Simulation summary

1. amorphous InZnO_x (In/Zn = 2/1), O atom (bonded to 2 In and 2 Zn; 2.46 Å from the defect) at interstitial H (charge -1; as H on metal; nearest metals In at 1.8 Å, In at 2.1 Å, In at 2.4 Å, Zn at 3.0 Å and Zn at 3.1 Å): LAK on r²SCAN geometries (remark: such values missed their lab check; a learned potential made the glass; usually not the lowest form at this charge) quadrupole coupling C_Q of ¹⁷O -1.77 MHz
2. amorphous GaZnO_x (Ga/Zn = 1/1), O atom (bonded to 1 Ga and 3 Zn; to 1 Ga and 2 Zn without the defect; 3.25 Å from the defect) at an O vacancy with one H 2.2 Å away (charge -1; as H on metal; the missing O was bonded to 2 Ga and 2 Zn; the metals nearest to the vacant site are Ga at 1.4 Å, Ga at 1.6 Å, Zn at 2.1 Å, Zn at 2.6 Å and Zn at 2.7 Å): HSE06 on r²SCAN geometries (remark: such values missed their lab check; a learned potential made the glass; metals trap two of the electrons) quadrupole coupling C_Q of ¹⁷O 3.23 MHz
3. amorphous In-Ga oxide (In:Ga = 1:5), O atom (bonded to 2 In and 2 Ga; 2.40 Å from the defect) at an O vacancy holding one H (charge +1; as H on metal; the missing O was bonded to 4 Ga; nearest metals Ga at 1.9 Å, Ga at 2.2 Å, Ga at 2.3 Å, Ga at 2.5 Å and Ga at 3.3 Å): HSE06 on r²SCAN geometries (remark: such values missed their lab check; a learned potential made the glass) quadrupole coupling C_Q of ¹⁷O -3.95 MHz
4. amorphous In-Ga-Zn oxide (In:Ga:Zn = 4:1:1), O atom (bonded to 3 In; 2.85 Å from the defect) at an O vacancy holding one H (charge -1; as H on metal; the missing O was bonded to 4 In; nearest metals In at 1.6 Å, In at 2.0 Å, In at 2.3 Å, In at 2.7 Å and In at 3.8 Å): HSE06 on r²SCAN geometries (remark: such values missed their lab check; a learned potential made the glass; it may ionize in a larger cell; metals trap two of the electrons, and in HSE06 such forms are almost never as stable as charge +1) quadrupole coupling C_Q of ¹⁷O 4.88 MHz
5. amorphous indium gallium zinc oxide with an atomic ratio of In:Ga:Zn = 5:1:3, O atom (bonded to 2 In and 2 Zn; 3.88 Å from the defect) at an O vacancy holding one H (charge -1; as H on metal; the missing O was bonded to 2 In and 2 Zn; nearest metals In at 1.6 Å, In at 2.0 Å, Zn at 2.1 Å, Zn at 3.2 Å and Zn at 3.5 Å): r²SCAN (remark: such values missed their lab check; a learned potential made the glass; metals trap two of the electrons, and in HSE06 such forms are almost never as stable as charge +1; the sign means little, as η is near 1) quadrupole coupling C_Q of ¹⁷O -1.76 MHz, field-gradient asymmetry η 0.98
6. amorphous InZnO_x (In/Zn = 1/1), O atom (bonded to 1 In and 2 Zn at 1.87 to 2.04 Å), sample 7, generated by quenching, no defect introduced: HSE06 on r²SCAN geometries (remark: such values missed their lab check; a learned potential made the glass) quadrupole coupling C_Q of ¹⁷O 3.71 MHz
7. amorphous GaZnO_x (Ga/Zn = 1/2), O atom (bonded to 4 Zn at 1.89 to 1.97 Å), sample 6, generated by quenching, no defect introduced: r²SCAN (remark: such values missed their lab check; a learned potential made the glass) quadrupole coupling C_Q of ¹⁷O -1.82 MHz, field-gradient asymmetry η 0.71
8. amorphous indium gallium zinc oxide with an atomic ratio of In:Ga:Zn = 1:3:2, O atom (bonded to 2 Ga and 2 Zn; 3.08 Å from the defect) at interstitial H (charge +1; as a hydroxyl; nearest metals Ga at 2.3 Å, Zn at 2.4 Å, Zn at 2.5 Å, Zn at 2.7 Å and Ga at 2.9 Å): r²SCAN (remark: such values missed their lab check; a learned potential made the glass; includes a lasting rearrangement of the glass) quadrupole coupling C_Q of ¹⁷O -3.00 MHz, field-gradient asymmetry η 0.79
9. amorphous In-Zn oxide (In:Zn = 1:5), O atom (bonded to 2 In and 3 Zn; 3.71 Å from the defect) at an O vacancy holding two H (charge +2; as one H on metal and a hydroxyl; the missing O was bonded to 2 In and 2 Zn; nearest metals Zn at 1.8 Å, In at 2.4 Å, In at 2.4 Å, Zn at 2.8 Å and Zn at 3.6 Å): LAK on r²SCAN geometries (remark: such values missed their lab check; a learned potential made the glass) quadrupole coupling C_Q of ¹⁷O -1.30 MHz
10. amorphous GaZnO_x (Ga/Zn = 5/1), O atom (bonded to 3 Ga; 2.64 Å from the defect) at an O vacancy (charge +2; the missing O was bonded to 3 Ga; nearest metals Ga at 1.8 Å, Ga at 1.9 Å, Ga at 2.6 Å, Ga at 3.2 Å and Ga at 3.3 Å): HSE06 on r²SCAN geometries (remark: such values missed their lab check; a learned potential made the glass; includes a lasting rearrangement of the glass) quadrupole coupling C_Q of ¹⁷O 5.90 MHz
11. amorphous indium gallium zinc oxide with an atomic ratio of In:Ga:Zn = 5:1:6, O atom (bonded to 4 Zn; 3.19 Å from the defect) at an O vacancy holding one H (charge -1; as H on metal; the missing O was bonded to 2 In and 2 Zn; nearest metals Zn at 2.0 Å, In at 2.0 Å, Zn at 2.2 Å, In at 2.4 Å and Zn at 3.1 Å): LAK on r²SCAN geometries (remark: such values missed their lab check; a learned potential made the glass; it may ionize in a larger cell; metals trap two of the electrons, and in HSE06 such forms are almost never as stable as charge +1; the sign means little, as η is near 1) quadrupole coupling C_Q of ¹⁷O -2.04 MHz
12. amorphous InGaO_x (In/Ga = 2/1), O atom (bonded to 3 In and 1 Ga at 1.97 to 2.22 Å), sample 3, generated by quenching, no defect introduced: r²SCAN (remark: such values missed their lab check; a learned potential made the glass) quadrupole coupling C_Q of ¹⁷O 1.61 MHz, field-gradient asymmetry η 0.88
13. amorphous In2O3, O atom (bonded to 4 In; to 3 In without the defect; 3.67 Å from the defect) at an O vacancy (charge 0; the missing O was bonded to 3 In; nearest metals In at 1.9 Å, In at 2.0 Å, In at 2.3 Å, In at 2.5 Å and In at 3.4 Å): LAK on r²SCAN geometries (remark: such values missed their lab check; a learned potential made the glass; it may ionize in a larger cell; includes a lasting rearrangement of the glass) quadrupole coupling C_Q of ¹⁷O -1.60 MHz
14. amorphous indium gallium zinc oxide with an atomic ratio of In:Ga:Zn = 3:2:1, O atom (bonded to 3 In and 1 Zn; 2.49 Å from the defect) at an O vacancy (charge 0; the missing O was bonded to 4 In; nearest metals In at 1.7 Å, In at 2.1 Å, In at 2.1 Å, In at 2.3 Å and Ga at 3.3 Å): HSE06 on r²SCAN geometries (remark: such values missed their lab check; a learned potential made the glass) quadrupole coupling C_Q of ¹⁷O 4.32 MHz
15. amorphous GaZnO_x (Ga/Zn = 2/1), O atom (bonded to 3 Ga; 3.00 Å from the defect) at interstitial H (charge +1; as a hydroxyl; nearest metals Ga at 2.4 Å, Zn at 2.5 Å, Zn at 2.6 Å, Ga at 2.7 Å and Ga at 3.0 Å): LAK on r²SCAN geometries (remark: such values missed their lab check; a learned potential made the glass; includes a lasting rearrangement of the glass) quadrupole coupling C_Q of ¹⁷O 3.56 MHz
16. amorphous In-Ga oxide (In:Ga = 1:2), O atom (bonded to 1 In and 2 Ga; 2.38 Å from the defect) at interstitial H (charge +1; as a hydroxyl; nearest metals Ga at 2.3 Å, Ga at 2.4 Å, In at 2.8 Å, Ga at 3.0 Å and Ga at 3.0 Å): r²SCAN (remark: such values missed their lab check; a learned potential made the glass) quadrupole coupling C_Q of ¹⁷O 4.99 MHz, field-gradient asymmetry η 0.41